Computed values

We ran r2SCAN on Pd substituting for Ta in TaCo2 in Fd-3m (1 in 8) (remark: doubtful: it includes the strain energy of another functional's geometry) and found that its substitution energy is -0.4 eV.

When substitutional polonium on the tellurium site (Po_Te) in a sheet of Ti₂TeSe₆ (on 1 of 5 sublattice sites) is calculated with r2SCAN, the substitution energy is -0.2 eV.

When substitutional arsenic on the tellurium site (As_Te) in AgLuTe₂ in No. 164 (on 1 of 18 sublattice sites) is calculated with PBEsol, the substitution energy is 0.8 eV.

When substitutional manganese on the indium site (Mn_In) in InGdO₃ in No. 185 (on 1 of 6 sublattice sites) is calculated with PBEsol, the substitution energy is -0.1 eV.

We ran PBEsol on substitutional gold on the platinum site (Au_Pt) in PtLuAs in No. 194 (on 1 of 12 sublattice sites) (remark: doubtful) and found that its substitution energy is 0.7 eV.

When substitutional zinc on the silver site (Zn_Ag) in Ag₂La₂O₅ in No. 12 (on 1 of 8 sublattice sites) is calculated with r2SCAN, the substitution energy is -2.3 eV.

When Sb substituting for Sn (site 4 of 6) in Sn6Ge5Si in P3m1 (1 in 24) is calculated with r2SCAN, the substitution energy is 0.2 eV.

We ran HSE06 on Si substituting for C in Ti2TlC in P63/mmc (1 in 8) (remark: doubtful: it includes the strain energy of another functional's geometry) and found that its substitution energy is 3.2 eV.

When substitutional lead on the strontium site (Pb_Sr) (12-fold site) in Ruddlesden–Popper Ti₂Sr₃O₇ (on 1 of 12 sublattice sites) is calculated with PBEsol, the substitution energy is 4.4 eV.

When Se substituting for Al in Sr2AlNbO6 in Fm-3m (1 in 4) is calculated with HSE06 (remark: doubtful: it includes the strain energy of another functional's geometry), the substitution energy is 10.8 eV.

When substitutional tantalum on the niobium site (Ta_Nb) (site 1 of 3) in Nb₃Zr₃C₂N₄ in No. 99 (on 1 of 12 sublattice sites) is calculated with PBEsol, the substitution energy is 0.1 eV.

We ran PET-OMat-S (machine-learned potential) on substitutional calcium on the potassium site (Ca_K) in AuK₂Br₄ in No. 123 (on 1 of 8 sublattice sites) and found that its substitution energy is -1.3 eV.

We ran PBEsol on substitutional scandium on the titanium site (Sc_Ti) (site 1 of 2) in CrV₂Ti₃C₆ in No. 12 (on 1 of 6 sublattice sites) and found that its substitution energy is 0.9 eV.

We ran r2SCAN on substitutional scandium on the titanium site (Sc_Ti) in PtCoMnTi in No. 216 (on 1 of 8 sublattice sites) (remark: doubtful: it includes the strain energy of another functional's geometry) and found that its substitution energy is -0.2 eV.

When substitutional nickel on the cobalt site (Ni_Co) in CoRhMnSi in No. 216 (on 1 of 8 sublattice sites) is calculated with MACE-MPA-0 (machine-learned potential), the substitution energy is 0.1 eV.

When substitutional lanthanum on the hafnium site (La_Hf) in HfCl₂Br₂ in No. 13 (on 1 of 6 sublattice sites) is calculated with PET-OMat-S+D3(BJ) (machine-learned potential), the substitution energy is -0.3 eV.

When Sc substituting for Yb in YbHg2 in P6/mmm (1 in 12) is calculated with PET-OMat-S (machine-learned potential), the substitution energy is 0.3 eV.

We ran LDA on substitutional hafnium on the indium site (Hf_In) (site 2 of 5) in Al₂In₅PAs₆ in No. 44 (on 1 of 10 sublattice sites) (remark: doubtful: it includes the strain energy of another functional's geometry) and found that its substitution energy is 0.4 eV.

When substitutional zirconium on the hafnium site (Zr_Hf) (8-fold site) in Ir₃Hf₅ in No. 193 (on 1 of 20 sublattice sites) is calculated with HSE06, the substitution energy is 0.1 eV.

When substitutional tantalum on the titanium site (Ta_Ti) in AuRuTi₂ in No. 123 (on 1 of 16 sublattice sites) is calculated with MS-B86bl (remark: doubtful: it includes the strain energy of another functional's geometry), the substitution energy is 0.7 eV.

We ran HSE06 on substitutional sodium on the hafnium site (Na_Hf) in Ni₂HfSi₂ in No. 139 (on 1 of 5 sublattice sites) and found that its substitution energy is 3.0 eV.

When substitutional palladium on the cobalt site (Pd_Co) in AlCoBe₄ in No. 216 (on 1 of 8 sublattice sites) is calculated with r2SCAN, the substitution energy is -0.2 eV.

When Cu substituting for Ag (3-fold site) in Ag5Bi2O6 in P-31m (1 in 15) is calculated with MS1 (remark: doubtful: it includes the strain energy of another functional's geometry), the substitution energy is -0.1 eV.

We ran r2SCAN on P substituting for Se in Cd3SeTe2 in Cc (1 in 6) and found that its substitution energy is 2.2 eV.